First-principles data

According to HSE, vanadium (V, which isn't a vacancy) on Zr's site in monoclinic ZrO2 (P21/c) (charge +2, spin 1/2, about C1 symmetry, nucleus: Zr with 7 O at 2.03 to 2.23 Å, 2.22 Å from the atom with the most spin) (remark: hardly checked against measurements for such a metal; a lower, rearranged state exists; the isotropic part is numerically unsure by about 3 MHz; the isotropic part lacks core polarization) has an isotropic ⁹¹Zr hyperfine coupling a of 9.84 MHz.
According to r2SCAN+rVV10//rev-vdW-DF2, the reaction CoO(EtCp)* → Co(EtCp)* + O* on Co(0001) (remark: the same calculation in rev-vdW-DF2 missed its lab check; its magnetic state may differ from rev-vdW-DF2's) has an activation barrier from the adsorbed reactant of 0.62 eV.
At the HSE06 ΔSCF on r2SCAN+rVV10 geometries level, a surface O atom (bonded to Hf, and to Hf of the adsorbate; level with the adsorbate-free surface's top heavy atom) beside the adsorbed product of the step O-Hf(NMe2)3* + H2O → O-Hf(NMe2)2(OH)* + HNMe2 (earlier: Hf(NMe2)4 binds at O-H and loses NMe2 as HNMe2) on non-crystalline HfO$_{2}$ carrying 6.7 OH per nm² of surface (adsorbate coverage of 0.84 per nm²) (remark: its lab check passed, but had no case like this; one small patch, and a learned potential made the glass; the product may have lower forms) shows a core-level O 1s binding energy (from the vacuum level of the adsorbate-free surface, calibrated to one measured line) of 534.44 eV and a core-level O 1s binding-energy shift (relative to the substrate's own line) of 0.09 eV.
According to HSE, interstitial H near the a-La$_{2}$O$_{3}$/a-SiO$_{2}$ interface (2.4 Å from interface 1 in a-SiO$_{2}$, bonded to 1 O for q = +1 and to 1 Si for q = -1) (remark: one site in one model; includes a wider rearrangement of the stack; not converged with the cell's size; this method missed its lab check) has an effective correlation energy U (charge 0) of -2.12 eV.
At the G0W0@ωB97X-D3(BJ)//ωB97X-D3(BJ) level, gaseous Si(OMe)2(OtBu) (name: (tert-butoxo)dimethoxosilicon) (remark: not checked against measurements) shows a binding energy of occupied level 19 (counted from the highest, with levels of like energy grouped) of 22.6 eV, a binding energy of occupied level 20 (counted from the highest, with levels of like energy grouped) of 25.1 eV, a binding energy of occupied level 21 (counted from the highest, with levels of like energy grouped) of 30.7 eV and a binding energy of occupied level 22 (counted from the highest, with levels of like energy grouped) of 31.4 eV.
At the optB88-vdW//rev-vdW-DF2 level, AlF$_{3}$ adspecies on the Al termination of NiAl(100) (remark: the same calculation in rev-vdW-DF2 missed its lab check) shows an adsorption energy (negative if bound) of -2.79 eV and a formation energy (against Al(s), HF(g) and H2(g)) of -6.86 eV.
At the transition-state theory with Eckart tunneling on PBE0-D3(BJ)//ωB97X-D3(BJ) level, the gas-phase abstraction Sc(Me-amd)Cp2 + H → Sc(CH3NC(CH2)NCH3)Cp2 + H2 (Me-amd: N,N'-dimethylacetamidinate) (remark: not checked against measurements) shows a log10 of the rate constant in cm³ molecule⁻¹ s⁻¹ (100 °C, high-pressure limit) of -13.7, a log10 of the rate constant in cm³ molecule⁻¹ s⁻¹ (200 °C, high-pressure limit) of -13.2, a log10 of the rate constant in cm³ molecule⁻¹ s⁻¹ (300 °C, high-pressure limit) of -12.8 and a log10 of the rate constant in cm³ molecule⁻¹ s⁻¹ (400 °C, high-pressure limit) of -12.5.
According to HSE, Hf on Ga's site next to a vacancy of Ga in beta-Ga2O3 (C2/m) (charge 0, spin 1, on the Ga site with 4 O at a mean 1.84 Å and the Ga site with 4 O at a mean 1.84 Å, about C2h symmetry, nucleus: Ga with 4 O at 1.83 to 1.88 Å, 3.28 Å from the atom with the most spin, mean of 4 alike) (remark: the isotropic part lacks core polarization) has an isotropic ⁶⁹Ga hyperfine coupling a of -1.42 MHz and an axial ⁶⁹Ga hyperfine coupling b (A∥ = a + 2b) of 0.20 MHz.
According to r²SCAN, an O atom (bonded to 2 In and 1 Ga; 3.64 Å from the defect) at an O vacancy holding two H (charge 0; as two H on metals; the missing O was bonded to 2 In and 2 Ga; nearest metals Ga at 1.8 Å, In at 2.3 Å, Ga at 2.5 Å, In at 2.6 Å and Ga at 3.5 Å) in amorphous indium gallium oxide with an atomic In:Ga ratio of 3:1 (remark: such values missed their lab check; a learned potential made the glass) has a quadrupole coupling C_Q of ¹⁷O of 5.34 MHz and a field-gradient asymmetry η of 0.19.
According to r2SCAN+rVV10, a 2-atom Re cluster on β-Si3N4(10-10) with 4.5 NH2 and 4.5 NH per nm² (lowest form found, unreacted with the surface) (remark: this method missed its lab check; may include a change of the surface itself; the flat form isn't level) has a binding energy per atom against isolated adatoms (positive if bound) of 2.01 eV, an energy to detach one atom as an isolated adatom of 4.02 eV, an energy per atom relative to the bulk metal of 5.19 eV and a binding energy per atom against free atoms (positive if bound) of 2.77 eV.
At the GGA-PBEsol level, the band of the O-H stretch of OH bonded to Zr (the highest in wavenumber of 3 such; one mode per cell) at the reacting site before the step Zr-O-H* + Hf(NMe2)4 → Zr-O-Hf(NMe2)3* + HNMe2 (earlier: ZrCl4 binds at O-H and loses Cl as HCl, then H2O replaces the grafted group's Cl with OH, releasing HCl (three times)) on OH-terminated α-cristobalite SiO$_{2}$(101) with 4.9 single Si-OH groups per nm² (in-plane cell area of 1.6 nm²) (remark: such values missed their lab check in r2SCAN+rVV10) shows a harmonic wavenumber of 3819 cm-1.
According to ωB97M-V//ωB97X-D3(BJ), NbCl$_{4}$I + HI → NbCl$_{3}$I$_{2}$ + HCl (gas-phase protonolysis) (remark: this method missed its lab check on activation energies) has an activation enthalpy at 298 K (from separated reactants, singlet path) of 32.9 kJ/mol.
According to HSE06 ΔSCF on r2SCAN+rVV10 geometries, an F atom (bonded to C, and to Mg of the surface; F-C 1.44 Å, F-surface Mg 2.22 Å; one of 2 alike) of intact adsorbed hexafluorobutadiene on bare MgO(100) (coverage 0.71 per nm²) (remark: not checked against measurements; at best metastable, as a reacted form is lower) has a core-level F 1s binding-energy shift (relative to F bonded to C in gaseous C4F6, F-C 1.31 Å) of -3.80 eV.
According to RPBE//rev-vdW-DF2, H$_{2}$O adsorbed on the Mo(110) surface with 2.3 preadsorbed acetylacetonate ligands per nm² (1.75 nm² cell, acac: acetylacetonate) (remark: the same calculation in rev-vdW-DF2 missed its lab check on clean surfaces; the layer has a lower arrangement that the search missed) has an adsorption energy (negative if bound) of -0.29 eV.
At the r²SCAN level, a Ga atom (bonded to 4 O and 1 H; to 4 O without the defect; 1.79 Å from the defect) at an O vacancy holding two H (charge 0; as two H on metals; the missing O was bonded to 1 Ga and 3 Zn; nearest metals Zn at 1.7 Å, Zn at 2.0 Å, Ga at 2.3 Å, Zn at 2.9 Å and Ga at 3.2 Å) in amorphous mixed oxide of indium, gallium and zinc in the atomic proportions 1:3:2 (remark: not checked against measurements; a learned potential made the glass; with the core hole its sign may differ) shows an initial-state Ga 1s binding-energy shift (relative to its element's mean in the defect-free film) of -0.16 eV and an initial-state Ga 1s binding-energy shift (relative to the same atom without the defect) of -0.17 eV.
At the rev-vdW-DF2 level, Ta(NtBu)(NEt2)3 adsorbed on bare Al(111) (molecular adsorption, coverage 0.69 nm⁻²) (remark: the same calculation in r2SCAN+rVV10 missed its lab check; partly dissociated, with a bond stretched by over 18%) shows an adsorption energy (negative if bound) of -1.16 eV.
According to r2SCAN+rVV10, the etch reaction BaF2(s) + 2 NH3(g) → BaF2(NH3)2(g) of bulk BaF2 (Fm-3m) has an overall reaction energy per atom removed of 2.68 eV.
At the ωB97X-D3(BJ) (ωB97X-V for some structures) level, MoCl$_{4}$ + Al(C$_{2}$H$_{5}$)$_{3}$ → Mo(C$_{2}$H$_{5}$)Cl$_{3}$ + Al(C$_{2}$H$_{5}$)$_{2}$Cl (gas-phase ligand exchange) shows a transition-state entropy at 298 K and 1 bar (relative to the separated reactants, triplet path, step 2 of 2) of -202.8 J/(mol K) and a zero-point contribution to the transition-state enthalpy (relative to the separated reactants, triplet path, step 2 of 2) of 6.7 kJ/mol.
At the DD-PBE0 on HSE06 geometries level, Ag$_\text{Si}$ in zinc-blende Si$_{0.5}$Ge$_{0.5}$ (F$\bar{4}$3m, no. 216) (an ordered alloy, charge 0, spin 1/2, about Cs symmetry, nucleus: Si with 4 Ge at 2.36 to 2.40 Å, 4.78 Å from the atom with the most spin) (remark: not the lowest state that a search found; not HSE06's ground state; may be spin-contaminated; sensitive to the k-mesh; rough, as it's sensitive to the k-mesh; the isotropic part lacks core polarization) shows an isotropic ²⁹Si hyperfine coupling a of 11.1 MHz and an axial ²⁹Si hyperfine coupling b (A∥ = a + 2b) of 2.57 MHz.
According to ωB97X-D3(BJ), the transition state of the gas-phase ligand exchange Co(acac)2 + SiH2I2 → Co(acac)I + SiH2IOC(CH3)(CHC(CH3)(O)) (quartet path, step 1 of 2; acac: acetylacetonate) has a magnitude of the imaginary frequency of 47 cm-1, a total Hirshfeld charge on the first reactant's atoms of 0.01 e and a net spin population on the first reactant's atoms of 2.95.
At the HSE level, the F$_\text{O}$-N$_\text{O}$ complex in θ-Al$_{2}$O$_{3}$ (C2/m, no. 12) (charge -1, spin 1/2, on the O site with 3 Al at a mean 1.83 Å and the O site with 4 Al at a mean 1.93 Å, about C1 symmetry, nucleus: Al with 6 O at 1.78 to 2.04 Å, 3.23 Å from the atom with the most spin) (remark: this charge is never the stable one; the isotropic part lacks core polarization) shows a principal ²⁷Al hyperfine value (smallest in size) of 77.9 MHz, a principal ²⁷Al hyperfine value (middle in size) of 77.9 MHz and a principal ²⁷Al hyperfine value (largest in size) of 86.3 MHz.
At the DD-r2SCAN level, Ta$_\text{Ga}$ in GaAs (lowest-energy configuration for each charge state) shows a lowest principal value of the elastic dipole (positive if it expands the crystal) (charge +1, Fermi level at the valence band top) of 3.0 eV, a middle principal value of the elastic dipole (positive if it expands the crystal) (charge +1, Fermi level at the valence band top) of 4.9 eV and a highest principal value of the elastic dipole (positive if it expands the crystal) (charge +1, Fermi level at the valence band top) of 4.9 eV.
At the RPBE on r2SCAN geometries level, rhodium diffusion via vacancies in tetragonal NbAl$_{3}$ (I4/mmm, no. 139) (substituting for Al, as a complex with a vacant Al site) (remark: the same calculation in r2SCAN missed its lab check) shows an activation energy of diffusion at a fixed vacancy concentration of 1.89 eV.
At the r²SCAN level, an O atom (bonded to 3 In; 3.53 Å from the defect) at interstitial H (charge -1; as a hydroxyl; nearest metals In at 2.4 Å, In at 2.7 Å, In at 2.7 Å, In at 3.3 Å and In at 3.4 Å) in amorphous In-Zn oxide (In:Zn = 2:1) (remark: such values missed their lab check; a learned potential made the glass; it may ionize in a larger cell; metals trap two of the electrons, and in HSE06 such forms are almost never as stable as charge +1) shows a quadrupole coupling C_Q of ¹⁷O of 4.12 MHz and a field-gradient asymmetry η of 0.47.